DFT results

* hexagonal molybdenum dinitride (space group P$\bar{6}$m2, #187), -1% biaxial strain in the (0001) plane: OFR2 theoretical energy gap 1.05 eV
* hexagonal TiPdGe (space group P$\bar{6}$2m, #189), +3.6% biaxial strain in the (0001) plane: r2SCAN-L theoretical energy gap 0.00 eV
* Ba2SeH2 (space group P-3m1): DFT-HSE06 theoretical energy gap 2.93 eV
* cubic La$_{2}$AuGe (space group Fm$\bar{3}$m, #225), on the lattice of La2ZnGe: HISS+SOC theoretical energy gap 0.00 eV
* orthorhombic V$_{2}$NbSb (space group Ama2, #40), on the lattice of Ti2NbSb: DFT-HSE06 theoretical energy gap 0.00 eV
* monoclinic Mg$_{2}$Zn$_{2}$SeS$_{3}$ (space group C2, #5): GW (G₀W₀@r2SCAN) theoretical energy gap 4.15 eV
* Si3CSn2 (space group Imm2), +1.5% biaxial strain in the (100) plane, other dimensions held: HSE03 theoretical energy gap 0.00 eV
* SnSi2Ge3 (space group Cm), -1% biaxial strain in the (001) plane: LC-ωPBE theoretical energy gap 4.92 eV
* Ti3InN (space group Pm-3m): AM05 theoretical energy gap 0.00 eV
* Lu3NbN4 (space group Cmmm): optB86b-vdW theoretical energy gap 0.00 eV
* monoclinic In$_{2}$Ga$_{2}$S$_{3}$Se (space group Cm, #8), +3% biaxial strain in the (100) plane: EV93 theoretical energy gap 0.93 eV
* monoclinic CdSnS$_{2}$ (space group C2/m, #12): M06-HF theoretical energy gap 3.81 eV